rev-vdW-DF2 predicts that chain-C6 adsorbed on Si-terminated NbSi2(10-12) (chain-C6: a chain of bare carbon atoms) has a net Bader charge on the adsorbate of -5.74 e, a work function change on adsorption (one adsorbate per 1.53 nm²) of 0.02 eV and a highest harmonic wavenumber of the adsorbate of 1234 cm-1. DFT-LDA gives polar orthorhombic (Pca21) ZrO<sub>2</sub> with Ga on 6.25% of the cation sites and Ta on 6.25% of the cation sites (relaxed lattice parameters and positions (zero stress), one Zr<sub>28</sub>Ga<sub>2</sub>Ta<sub>2</sub>O<sub>64</sub> SQS, no configurational averaging) (remark: not checked against measurements) a lattice constant a of 5.210 Å, a lattice constant b of 4.988 Å and a lattice constant c of 5.013 Å. r²SCAN+rVV10 predicts that the reaction Si-C + H2O → Si-OH + H-C of one molecule with one Si-C bond in Si<sub>32</sub>C<sub>16</sub>O<sub>48</sub>H<sub>32</sub> model of organosilicate glass (SiCOH) in which one bridge in four is CH<sub>2</sub> (molecule in place ahead of cleavage of one typical 1.87 Å bond, between the attacked Si center with 2 O and 2 C ligands and a leaving C connected to 2 H and 2 Si at 108, 108 and 120 degrees to that bond) (remark: the glass is a bond-switching model) has a distance from the attacked Si to the leaving C of 1.88 Å, a distance from the attacked Si to the molecule's O of 3.93 Å, a distance from the molecule's O to the transferred H of 0.97 Å and a distance from the leaving C to the transferred H of 3.16 Å. RPBE//rev-vdW-DF2 predicts that the reaction C<sub>2</sub>H<sub>2</sub>* + O* → CHC* + OH* on the Ni(111) surface (remark: not checked against measurements) has a reaction energy (each species adsorbed separately) of 0.57 eV.